DFT results

single Ir atom adsorbed on Cu(110) at a biaxial strain of −3% by r2SCAN+rVV10 (remark: this method missed its lab check on metal adatoms; one such structure, met by chance) -> atomic adsorption energy with respect to the isolated atom, once incorporated into or reconstructing the surface -6.208 eV